First-principles data

compound & symmetry & system & theory & remark & result \\
\hline
WMoRh2 & Pmmm & - & HISS & - & density of states within about 0.2 eV of the Fermi level 0.357 states/eV per atom; shear modulus (Hill average) 184.6 GPa; Young's modulus (Hill average) 467.8 GPa; Poisson's ratio (Hill average) 0.267; longitudinal speed of sound in a polycrystal 6.402 km/s; transverse speed of sound in a polycrystal 3.608 km/s \\
Ti$_{2}$SnN & R-3m, No. 166 & constrained to the Ti$_{2}$GeN lattice & rVV10 & - & density of states within about 0.2 eV of the Fermi level 0.823 states/eV per atom; mean Fermi velocity 3.381 10⁵ m/s \\
GdZn2Al2 & I4/mmm & - & r2SCAN meta-GGA & - & density of states within about 0.2 eV of the Fermi level 0.248 states/eV per atom; spin polarisation near the Fermi level -24.26 %; shear modulus (Hill average) 55.59 GPa; Young's modulus (Hill average) 137.7 GPa; elastic constant C11 153.9 GPa; elastic constant C12 39.70 GPa \\
V$_{7}$Cu & Im-3m, No. 229 & - & DFT-LDA & - & density of states within about 0.2 eV of the Fermi level 1.155 states/eV per atom \\
LaFeGe$_{3}$ & I4mm, No. 107 & (001)-plane biaxial strain: -1.5% & HSE06 hybrid DFT & - & density of states within about 0.2 eV of the Fermi level 0.316 states/eV per atom; energy relative to the unstrained cell 5.452 meV/atom; mean in-plane stress, positive in tension -3.252 GPa \\
Ca$_{3}$Mg$_{2}$Al & P4/mmm, No. 123 & - & rev-vdW-DF2 & - & density of states within about 0.2 eV of the Fermi level 0.639 states/eV per atom \\
GeSi7 & R3 & - & SCAN & - & density of states within about 0.2 eV of the Fermi level 0.052 states/eV per atom \\
TiTa$_{3}$ & Cmcm, No. 63 & - & r2SCAN meta-GGA & - & density of states within about 0.2 eV of the Fermi level 1.520 states/eV per atom \\
VNbMoP$_{3}$ & R3, No. 146 & +1.6% (0001) biaxial strain, out-of-plane dimension fixed & SOGGA & - & density of states within about 0.2 eV of the Fermi level 0.493 states/eV per atom; energy relative to the unstrained cell 8.670 meV/atom; mean in-plane stress, positive in tension 6.216 GPa \\
TiPS & P4/nmm & on the lattice of ZrPS & SG4 & - & density of states within about 0.2 eV of the Fermi level 0.525 states/eV per atom \\
LaMo$_{2}$Si$_{2}$C & P4/mmm, No. 123 & - & HSE06 hybrid DFT & - & density of states within about 0.2 eV of the Fermi level 0.295 states/eV per atom \\
Rh$_{2}$Cu$_{3}$ & R-3m, No. 166 & constrained to the Au$_{2}$Cu$_{3}$ lattice & HSE06 hybrid DFT & - & density of states within about 0.2 eV of the Fermi level 0.410 states/eV per atom; spin polarisation near the Fermi level -46.82 %; largest spin moment on one atom 1.248 μB \\
CrB-type scandium monosilicide & - & -1% [010] uniaxial strain & DFT-LDA & - & density of states within about 0.2 eV of the Fermi level 0.509 states/eV per atom; mean Fermi velocity 4.334 10⁵ m/s; energy relative to the unstrained cell 1.391 meV/atom; uniaxial stress, positive in tension -2.657 GPa \\
Cu$_{7}$Ag & Fm-3m, No. 225 & - & HSE12s & - & density of states within about 0.2 eV of the Fermi level 0.251 states/eV per atom \\
RhPdZnAl & P4mm, No. 99 & - & HSE06 hybrid DFT & - & density of states within about 0.2 eV of the Fermi level 0.210 states/eV per atom; mean Fermi velocity 8.151 10⁵ m/s \\
GeSbTe3 & P21/m & at 1 GPa & rVV10 & doubtful & density of states within about 0.2 eV of the Fermi level 0.628 states/eV per atom \\
Ti$_{2}$Al & P-62m, No. 189 & - & HSEsol & - & density of states within about 0.2 eV of the Fermi level 0.366 states/eV per atom \\
TaNb$_{3}$CN$_{3}$ & P4mm, No. 99 & - & DFT-LDA & - & density of states within about 0.2 eV of the Fermi level 0.408 states/eV per atom \\
Cr2CoAl3 & P4/mmm & - & r²SCAN+SOC & not the ground state & density of states within about 0.2 eV of the Fermi level 0.372 states/eV per atom; largest spin moment on one atom 2.747 μB; largest orbital moment on one atom, in size 0.034 μB \\
HfNb & P2$_{1}$/m, No. 11 & - & optB86b-vdW & - & density of states within about 0.2 eV of the Fermi level 1.359 states/eV per atom; mean Fermi velocity 2.943 10⁵ m/s \\
NbAu$_{4}$ & I4/m, No. 87 & - & HSE06 hybrid DFT & - & density of states within about 0.2 eV of the Fermi level 0.598 states/eV per atom \\
VPd & P4/mmm, No. 123 & - & r2SCAN meta-GGA & - & density of states within about 0.2 eV of the Fermi level 0.887 states/eV per atom; mean Fermi velocity 4.062 10⁵ m/s \\
full-Heusler ScPd$_{2}$Sn & - & +3% [001] uniaxial strain & r²SCAN+SOC & - & density of states within about 0.2 eV of the Fermi level 0.456 states/eV per atom; mean Fermi velocity 5.082 10⁵ m/s \\
RuNiGaSi & Pmmm & - & WC & - & density of states within about 0.2 eV of the Fermi level 0.530 states/eV per atom; mean Fermi velocity 3.961 10⁵ m/s \\
YNi2Si2 & I4/mmm & +2% biaxial strain in the (110) plane, other dimensions held & HSE06 hybrid DFT & - & density of states within about 0.2 eV of the Fermi level 0.434 states/eV per atom; energy relative to the unstrained cell 11.73 meV/atom; mean in-plane stress, positive in tension 6.022 GPa \\
NiGeN$_{2}$ & P6$_{3}$/mmc, No. 194 & - & GGA-PBEsol & - & density of states within about 0.2 eV of the Fermi level 0.313 states/eV per atom; shear modulus (Hill average) 101.0 GPa; Young's modulus (Hill average) 258.1 GPa; elastic constant C11 279.1 GPa; elastic constant C12 118.0 GPa; elastic constant C13 119.9 GPa \\
VO & R-3m & - & rev-vdW-DF2 & - & density of states within about 0.2 eV of the Fermi level 0.707 states/eV per atom; mean Fermi velocity 4.555 10⁵ m/s \\
ScZr$_{2}$MgN & P4/mmm, No. 123 & +2.4% (001) biaxial strain, out-of-plane dimension fixed & HISS & - & density of states within about 0.2 eV of the Fermi level 0.390 states/eV per atom; energy relative to the unstrained cell 21.03 meV/atom; mean in-plane stress, positive in tension 7.244 GPa \\
ScAgGa & P-6m2, No. 187 & ε = +1.5% along [1-100], all other strain components zero & HISS & - & density of states within about 0.2 eV of the Fermi level 0.412 states/eV per atom; mean Fermi velocity 6.354 10⁵ m/s; energy relative to the unstrained cell 2.601 meV/atom; uniaxial stress, positive in tension 2.773 GPa \\
Nb$_{2}$TiMo & F-43m, No. 216 & constrained to the Nb$_{2}$WMo lattice & GGA-PBEsol & - & density of states within about 0.2 eV of the Fermi level 1.452 states/eV per atom; mean Fermi velocity 4.555 10⁵ m/s \\
ScCuAg$_{2}$ & P4mm, No. 99 & - & DFT-LDA & - & density of states within about 0.2 eV of the Fermi level 0.446 states/eV per atom; mean Fermi velocity 5.344 10⁵ m/s \\
LiS$_{8}$ & C2, No. 5 & - & r2SCAN meta-GGA & - & density of states within about 0.2 eV of the Fermi level 0.284 states/eV per atom \\